{"compound": "TiW2", "space_group": "Fd-3m", "system": "neutral W vacancy, 24-atom cell", "method": "r2SCAN", "mean outward relaxation of the nearest neighbours around the defect [Å]": -0.164, "maximum atomic displacement in the host lattice [Å]": 0.182}
{"compound": "LiNbO3-type ZnGeO3", "space_group": "#161", "system": "zinc-site manganese, sublattice concentration 1/8", "method": "PBEsol", "substitutional energy [eV]": 0.49}
{"compound": "Rh3Sn", "space_group": "#139", "method": "r2SCAN", "D(E) averaged from about 0.2 eV below to about 0.2 eV above E_F [states/eV per atom]": 1.283, "mean Fermi velocity ⟨v_F⟩ [10⁵ m/s]": 2.128}
{"compound": "Ir2Co3", "space_group": "I4/mmm", "system": "Ni substituting for Ir, 1 in 10", "method": "PBEsol", "cell length a [Å]": 2.612, "length of lattice vector c [Å]": 17.36, "⟨d⟩ from the doped site to its 12 NNs [Å]": 2.600, "relative change in mean atomic volume [%]": -1.339}
{"compound": "BaSb2AlGaO7", "space_group": "#146", "method": "LDA", "average electron effective mass [m₀]": 0.91}
{"compound": "YAgAl", "space_group": "#187", "method": "PBEsol", "D(E) averaged from about 0.4 eV below to about 0.4 eV above E_F [states/eV per atom]": 0.637}
{"compound": "IrAg2CuAl4", "space_group": "P3m1", "system": "(11-20) surface, 6.3 Å film", "method": "LDA", "remark": "doubtful: the cells may differ in a second way, such as a distortion that only some of them made, so their differences needn't come from the stated change", "work function Φ [eV]": 4.62}
{"compound": "Au2Ag2Sn", "space_group": "#15", "method": "v2-sregTM", "calculated E_gap [eV]": 0.00}
{"compound": "CaCrF5", "space_group": "C2/c", "system": "Br substituting for F (site 2 of 3), 1 in 20", "method": "r²SCAN+rVV10", "total spin moment m_s of the cell [μ_B]": 12, "maximum atom-resolved spin moment [μ_B]": 2.523}
{"compound": "Ta2WC3", "space_group": "#139", "method": "LDA", "D(E) averaged from about 0.2 eV below to about 0.2 eV above E_F [states/eV per atom]": 0.380}
{"compound": "ZrI2", "system": "neutral iodine vacancy (site 2 of 2) in a sheet, 36-site supercell", "method": "PBEsol", "total spin moment m_s of the cell [μ_B]": 1, "maximum atom-resolved spin moment [μ_B]": 0.136}
{"compound": "AgIn5", "system": "(010) film, about 13 Å thick, with Pb for the outermost In", "method": "PBEsol", "mean distance to the closest neighbouring atom [Å]": 3.161, "vertical distance between the top and bottom atoms [Å]": 11.42, "substituent–host NN distance in the slab [Å]": 3.200}
{"compound": "SrRuNiO6", "space_group": "P312", "system": "(11-20) surface, 10.0 Å film", "method": "PBEsol", "net magnetic moment μ [μB per atom]": 0.11}
{"compound": "HfZrN", "space_group": "#156", "system": "(11-20) surface plane, slab thickness = 4.8 Å", "method": "HSE06", "remark": "doubtful: it includes the strain energy of another functional's geometry", "surface formation energy [J/m²]": 2.20}
{"compound": "Mn2B", "space_group": "I4/mcm", "method": "LDA", "D(E) averaged from about 0.4 eV below to about 0.4 eV above E_F [states/eV per atom]": 0.994}
{"compound": "WSTe", "space_group": "#51", "system": "ultrathin sheet, 1 layer thick", "method": "HSE06+D3", "valence band maximum below the vacuum level [eV]": 5.27}
{"compound": "Al3GaP2As2", "space_group": "#139", "method": "MACE-MPA-0 (machine-learned potential)", "bulk modulus B [GPa]": 94}
{"compound": "MgLa2O4", "space_group": "#64", "system": "(110) surface plane, slab thickness = 7.5 Å", "method": "PBEsol", "electron affinity [eV]": 1.53}
{"compound": "Cr3Si", "space_group": "Pm-3n", "system": "In substituting for Cr, 1 in 24", "method": "rMS-RPBEl", "remark": "doubtful: it includes the strain energy of another functional's geometry", "substitutional energy [eV]": 3.80}
{"compound": "stibnite Sb2S3", "space_group": "Pnma", "system": "C substituting for S (2-fold site), 1 in 24", "method": "HSE06", "remark": "doubtful: it includes the strain energy of another functional's geometry", "substitutional energy [eV]": 5.22}
{"compound": "NbW4", "space_group": "C2/m", "system": "(110) surface, 4.2 Å film", "method": "PET-OMat-S (machine-learned potential)", "surface formation energy [J/m²]": 3.24}
{"compound": "PtGeTe", "space_group": "#198", "system": "neutral tellurium vacancy, supercell size: 24 atoms, reference: pure elements", "method": "SOGGA", "remark": "doubtful: it includes the strain energy of another functional's geometry", "energy of formation [eV]": 2.87}
{"compound": "CsZn4As3", "space_group": "#123", "system": "neutral arsenic vacancy (8-fold site), supercell size: 32 atoms, reference: pure elements", "method": "PBEsol", "energy of formation [eV]": 1.39}
{"compound": "PuCoC2", "space_group": "Amm2", "method": "r²SCAN-L", "D(E) averaged from about 0.2 eV below to about 0.2 eV above E_F [states/eV per atom]": 0.882, "mean Fermi velocity ⟨v_F⟩ [10⁵ m/s]": 1.220, "spin polarisation near the Fermi level [%]": 74.87, "maximum atom-resolved spin moment [μ_B]": 4.750}
{"compound": "YPt5Al2", "space_group": "#139", "system": "(100) surface plane, slab thickness = 4.1 Å", "method": "PBEsol", "remark": "doubtful", "D(E) averaged from about 0.2 eV below to about 0.2 eV above E_F [states/eV per atom]": 0.490}
{"compound": "GeSbTe3", "space_group": "Cm", "method": "N12", "D(E) averaged from about 0.4 eV below to about 0.4 eV above E_F [states/eV per atom]": 0.545}
{"compound": "Sc6PAs5", "space_group": "#12", "system": "arsenic-site tellurium (site 3 of 3), sublattice concentration 1/20", "method": "optPBE-vdW", "D(E) averaged from about 0.4 eV below to about 0.4 eV above E_F [states/eV per atom]": 0.155}
{"compound": "Mo2FeB2", "space_group": "#127", "system": "iron-site nickel, sublattice concentration 1/6", "method": "r2SCAN", "D(E) averaged from about 0.4 eV below to about 0.4 eV above E_F [states/eV per atom]": 0.447, "spin polarisation near the Fermi level [%]": 7.22, "total spin moment m_s of the cell [μ_B]": 12.96, "maximum atom-resolved spin moment [μ_B]": 2.478}
{"compound": "Cu4As", "space_group": "I4/m", "method": "r2SCAN", "D(E) averaged from about 0.2 eV below to about 0.2 eV above E_F [states/eV per atom]": 0.285}
{"compound": "Cs3MnI5", "space_group": "#140", "method": "r²SCAN+rVV10", "maximum atom-resolved spin moment [μ_B]": 4.506}
{"compound": "NaCdSbS3", "space_group": "#15", "method": "HISS", "calculated widest gap in the density of states around E_F [eV]": 2.824, "calculated energy separation between the highest filled and lowest empty states [eV]": 2.824}
{"compound": "VWGeSi3", "space_group": "#99", "method": "PBEsol", "remark": "without LO-TO splitting", "top zone-centre optical mode [1/cm]": 423}